Simulation summary

- Fe on W's site in free-standing monolayer 2H-WSe2: r2SCAN+rVV10 (remark: not checked against measurements) charge-neutral formation energy with respect to bcc iron and bcc tungsten 2.67 eV
- Sb_Sn in a puckered SnS single layer without substrate: rev-vdW-DF2 (remark: a lower bound, as the guest's own compounds aren't counted; not checked against measurements) neutral defect formation energy under Sn-rich conditions, with μ_Sb referenced to solid Sb 1.42 eV, neutral defect formation energy under S-rich conditions, with μ_Sb referenced to solid Sb 0.59 eV
- O<sub>2</sub>_S in free-standing monolayer 1T-ZrS<sub>2</sub>: rev-vdW-DF2 (remark: the same atoms are lower as another defect; a lower bound, as the guest's own compounds aren't counted; not checked against measurements) defect formation energy in the neutral charge state, Zr-rich limit, O<sub>2</sub> gas as the O reservoir -6.29 eV, defect formation energy in the neutral charge state, S-rich limit, O<sub>2</sub> gas as the O reservoir -3.94 eV
- P on Sb's site in free-standing monolayer antimonene (buckled honeycomb): r2SCAN+rVV10 (remark: not checked against measurements) formation energy when neutral (from black P and solid Sb) 0.20 eV, formation energy when neutral (with Sb from the monolayer itself and the rest from the elements) 0.39 eV
- tungsten ad-atom on a single freestanding sheet of 2H-phase WTe<sub>2</sub>: HSE06 (remark: the same atoms are lower as another defect; not checked against measurements) E^f[D^0] with bcc W as the W reservoir 6.82 eV, formation energy of the neutral defect under W-rich conditions 6.82 eV, formation energy of the neutral defect under Te-rich conditions 7.21 eV
- sulfur ad-atom on a single freestanding sheet of 2H-phase WS<sub>2</sub>: r2SCAN+rVV10 (remark: not checked against measurements) neutral-defect formation energy with μ_S from α-S 1.20 eV, formation energy of the neutral defect under W-rich conditions 2.48 eV, formation energy of the neutral defect under S-rich conditions 1.20 eV
- an adatom of Pd on free-standing monolayer 2H-MoSe2: rev-vdW-DF2 (remark: not checked against measurements) formation enthalpy of the neutral defect with respect to fcc Pd 1.85 eV
- CH_Se in free-standing monolayer 1T-PtSe<sub>2</sub>: r2SCAN+rVV10 (remark: not checked against measurements) formation energy when neutral (from graphite, H2 gas and solid Se) 3.10 eV
- Mg_Sn in free-standing monolayer 1T-SnSe<sub>2</sub>: r2SCAN+rVV10 (remark: a lower bound, as the guest's own compounds aren't counted; not checked against measurements) zero-charge defect formation energy, tin-rich growth conditions, bulk hcp Mg as reference phase -0.26 eV, zero-charge defect formation energy, selenium-rich growth conditions, bulk hcp Mg as reference phase -1.37 eV
- ruthenium adatom on free-standing monolayer hexagonal BN: HSE06 (remark: a hybrid suits the metal reservoir poorly; not checked against measurements) neutral defect formation energy (hcp ruthenium reference) 4.90 eV
- isolated Na adatom on an unsupported InSe monolayer: r2SCAN+rVV10 (remark: depends on the cell's size; not checked against measurements) E^f[D^0] with bcc Na as the Na reservoir -0.39 eV
- Br on Se's site in free-standing monolayer GaSe: rev-vdW-DF2 (remark: not checked against measurements) neutral defect formation energy (solid bromine and solid selenium references) 1.27 eV
- 1T-HfS<sub>2</sub> (monolayer, free-standing), defect: Pt adatom: rev-vdW-DF2 (remark: not checked against measurements) formation enthalpy of the neutral defect with respect to fcc Pt 1.28 eV
- substitutional Br on the Te site in freestanding 2H-MoTe<sub>2</sub> monolayer: HSE06 (remark: not checked against measurements) neutral defect formation energy (solid bromine and solid tellurium references) 0.69 eV
- vacancy of S in free-standing monolayer MoSSe (Janus 2H): rev-vdW-DF2 (remark: not checked against measurements) neutral-defect formation energy with μ_S from α-S 3.05 eV
- Re_Zr in free-standing monolayer 1T-ZrSe<sub>2</sub>: rev-vdW-DF2 (remark: a lower bound, as the guest's own compounds aren't counted; not checked against measurements) zero-charge defect formation energy, zirconium-rich growth conditions, bulk hcp Re as reference phase 4.62 eV, zero-charge defect formation energy, selenium-rich growth conditions, bulk hcp Re as reference phase 0.72 eV
- vacancy of Se beside a vacancy of Se in free-standing monolayer PdSe2 (pentagonal): rev-vdW-DF2 (remark: not checked against measurements) uncharged defect formation energy with solid selenium as the reservoir 4.13 eV, formation energy of the neutral defect under Se-rich conditions 4.13 eV, formation energy of the neutral defect under Pd-rich conditions 3.75 eV
- vacancy of Zr in free-standing monolayer ZrNCl (β): HSE06 (remark: not checked against measurements) neutral defect formation energy (hcp zirconium reference) 10.58 eV
- interstitial cobalt within the layer of free-standing single-layer 1T-SnS<sub>2</sub>: r2SCAN+rVV10 (remark: the same atoms are lower as another defect; not checked against measurements) neutral defect formation energy (hcp cobalt reference) 1.61 eV
- NH<sub>3</sub> substituting for S in freestanding monolayer 2H-MoS<sub>2</sub>: HSE06 (remark: the same atoms are lower as another defect; a lower bound, as the guest's own compounds aren't counted; not checked against measurements) zero-charge formation energy under molybdenum-rich conditions, with nitrogen from N<sub>2</sub> gas and hydrogen from H<sub>2</sub> gas 0.36 eV, zero-charge formation energy under sulfur-rich conditions, with nitrogen from N<sub>2</sub> gas and hydrogen from H<sub>2</sub> gas 1.82 eV
- O_S in free-standing monolayer penta-PdS<sub>2</sub>: HSE06 (remark: a hybrid suits the metal reservoir poorly; a lower bound, as the guest's own compounds aren't counted; not checked against measurements) defect formation energy in the neutral charge state, S-rich limit, O<sub>2</sub> gas as the O reservoir 0.05 eV, defect formation energy in the neutral charge state, Pd-rich limit, O<sub>2</sub> gas as the O reservoir -0.59 eV
- interstitial S inside the layer in free-standing monolayer 1T-PtS2: rev-vdW-DF2 (remark: depends on the cell's size; the same atoms are lower as another defect; not checked against measurements) neutral-defect formation energy with μ_S from α-S 3.15 eV, formation energy of the neutral defect under Pt-rich conditions 3.65 eV, formation energy of the neutral defect under S-rich conditions 3.15 eV
- an adatom of Se on free-standing monolayer SnSe (puckered): r2SCAN+rVV10 (remark: not checked against measurements) uncharged defect formation energy with solid selenium as the reservoir 0.39 eV, formation energy of the neutral defect under Sn-rich conditions 1.04 eV, formation energy of the neutral defect under Se-rich conditions 0.39 eV
- isolated Sb adatom on an unsupported GaS monolayer: r2SCAN+rVV10 (remark: not checked against measurements) uncharged defect formation energy with solid antimony as the reservoir 2.61 eV
- C on Cl's site in free-standing monolayer BiOCl: r2SCAN+rVV10 (remark: the same atoms are lower as another defect; not checked against measurements) formation energy when neutral (from graphite and Cl2 gas) 8.09 eV
- substitutional defect C_O in an unsupported SnO sheet one monolayer thick: rev-vdW-DF2 (remark: a lower bound, as the guest's own compounds aren't counted; not checked against measurements) formation energy in the neutral charge state in the Sn-rich limit, with C referenced to graphite 4.22 eV, formation energy in the neutral charge state in the O-rich limit, with C referenced to graphite 6.84 eV
- S_i (within the layer) in free-standing monolayer WSSe (Janus 2H): HSE06 (remark: the same atoms are lower as another defect; not checked against measurements) neutral-defect formation energy with μ_S from α-S 5.52 eV